Computed values

Crystal  Space group  Case  Theory  Remark  Result
CoGe2Ir  P4/mmm, #123  (1 1 0) surface plane, 6.2 Å film  vdW-DF2  doubtful: it includes the strain energy of another functional's geometry  surface energy per unit area -0.1 J/m^2
Cl3SnTl  R3c, #161  neutral antisite Sn on the Tl sublattice (Sn_{Tl}), 30-atom cell  LDA  -  net μ_spin per cell 1 μ_B; largest local magnetic moment (spin contribution) 0.267 μ_B